r²SCAN gives Rh6AuZn5 in Immm an imaginary part of the interband dielectric function at 0.5 eV of 128, an imaginary part of the interband dielectric function at 0.75 eV of 60, an imaginary part of the interband dielectric function at 1 eV of 28, an imaginary part of the interband dielectric function at 1.25 eV of 18, an imaginary part of the interband dielectric function at 1.5 eV of 15 and an imaginary part of the interband dielectric function at 2 eV of 18.
r²SCAN gives YMg11Pd in C2/m an imaginary part of the interband dielectric function at 0.5 eV of 114, an imaginary part of the interband dielectric function at 0.75 eV of 66, an imaginary part of the interband dielectric function at 1 eV of 37, an imaginary part of the interband dielectric function at 1.25 eV of 27, an imaginary part of the interband dielectric function at 1.5 eV of 26 and an imaginary part of the interband dielectric function at 2 eV of 20.
r²SCAN gives LiPd7 in Fm-3m an imaginary part of the interband dielectric function at 3 eV of 9.3 and an imaginary part of the interband dielectric function at 5 eV of 4.6.
r²SCAN gives FePd2Au2 in I4/mmm an imaginary part of the interband dielectric function at 0.5 eV of 101, an imaginary part of the interband dielectric function at 0.75 eV of 49, an imaginary part of the interband dielectric function at 1 eV of 42, an imaginary part of the interband dielectric function at 1.25 eV of 38, an imaginary part of the interband dielectric function at 1.5 eV of 28 and an imaginary part of the interband dielectric function at 2 eV of 16.
r²SCAN gives Ti8IrPd3 in P4/mmm an imaginary part of the interband dielectric function at 3 eV of 12 and an imaginary part of the interband dielectric function at 5 eV of 11.
r²SCAN predicts that HfTi2 in P-62m has an imaginary part of the interband dielectric function at 0.5 eV of 45, an imaginary part of the interband dielectric function at 0.75 eV of 49, an imaginary part of the interband dielectric function at 1 eV of 40, an imaginary part of the interband dielectric function at 1.25 eV of 37, an imaginary part of the interband dielectric function at 1.5 eV of 31 and an imaginary part of the interband dielectric function at 2 eV of 28.
r²SCAN gives LaNiC2 in Amm2 an imaginary part of the interband dielectric function at 3 eV of 10 and an imaginary part of the interband dielectric function at 5 eV of 5.6.
r²SCAN gives W2FeB2 in Immm an imaginary part of the interband dielectric function at 0.5 eV of 65, an imaginary part of the interband dielectric function at 0.75 eV of 51, an imaginary part of the interband dielectric function at 1 eV of 47, an imaginary part of the interband dielectric function at 1.25 eV of 37, an imaginary part of the interband dielectric function at 1.5 eV of 32 and an imaginary part of the interband dielectric function at 2 eV of 27.